Bi(NH2)(g) dissociating to Bi(g) and NH2(g) by PBE0-D3(BJ)//ωB97X-D3(BJ) (remark: not checked against measurements) → bond dissociation energy at 0 K 2.03 eV